Calculated properties

When Cu₃HgZn₂GaSiTe₈ in P-4 (temperature: 600, bands: hse06, carriers: holes, doping: 19) is calculated with AMSET without the carriers' screening of phonons (r2SCAN's bands fitted to HSE06's, with spin-orbit coupling), the hole mobility at 600 K (AMSET) is 59 cm²/(V s), the μ_h (AMSET, 600 K, second-best axis) is 57 cm²/(V s), the Fröhlich scattering fraction for holes in the impurity-free crystal at 600 K is 95 %, the polar optical phonon scattering rate of holes in the pure crystal at 600 K is 56.1 per ps, the hole mobility at p = 10¹⁹ cm⁻³ and 600 K (AMSET) is 48 cm²/(V s) and the σ (p = 10¹⁹ cm⁻³, 600 K, AMSET) is 76 S/cm.
When SnTa₂O₆ in C2/c is calculated with r2SCAN+rVV10, the mass density is 8.30 g/cm³, the energy above the convex hull of competing phases is -34 meV/atom and the E_coh is 6.89 eV atom⁻¹.
When Ag4AsSe4I in I-4 is calculated with r²SCAN, the cell volume per atom is 26.2 Å^3/atom.
When BaMgPt2O6 in P63/mcm (temperature: 300) is calculated with HSE06, the lattice contribution to the thermal conductivity at 300 K, maximum over all directions (Boltzmann transport, HSE06) is 16.07 W m⁻¹ K⁻¹, the direction-averaged LTC in the isotopically pure limit at 300 K (phonon BTE at the HSE06 level) is 11.92 W m⁻¹ K⁻¹, the HSE06-BTE ratio of four-phonon to total scattering for heat-conducting modes at T = 300 K is 7.2 %, the HSE06 BTE mean free path Λ_50 at 50% thermal conductivity accumulation at 300 K is 29.4 nm, the κ_lat (a axis, 300 K, HSE06 BTE) is 16.07 W m⁻¹ K⁻¹ and the phononic thermal conductivity κ_ph parallel to the crystallographic b axis at 300 K from the BTE at the HSE06 level is 16.07 W m⁻¹ K⁻¹.